Simulation summary

Crystal; Space group; System; Theory; Result
ZnSnCl6 (zinc tin chloride); R-3, #148; -; DFT-HSE06; calculated minimum direct band gap 3.152 eV
Al3PSb2; I-4m2, #119; -4.5% biaxial strain in the (001) plane, other dimensions held; GLLB-SC; calculated minimum direct band gap 1.472 eV
La2GaTe; R-3m; -; vdW-DF3-opt1; mean atomic volume 31.6 Å^3/atom
MgSnZn2Te4 (magnesium tin zinc telluride); C2/m, #12; -; PET-MAD-S 1.6 (machine-learned potential); bulk modulus B0 50 GPa
intermetallic HfZrZnIn; P4mm, #99; -; DFT-r2SCAN; lowest zone-centre optic mode frequency (negative when imaginary) 89.83 1/cm
BeZnTe2; R3m; -1.2% biaxial strain in the (0001) plane; DFT-HSE06; calculated minimum direct band gap 3.018 eV
BrCaI2K; P1, #1; +2% biaxial strain in the (001) plane; PET-MAD-S 1.6+D3(BJ) (machine-learned potential); mean atomic volume 41.6 Å^3/atom
As8GeSe8Sn7; P2, #3; at 2 GPa; rVV10; calculated band-gap energy 0.76 eV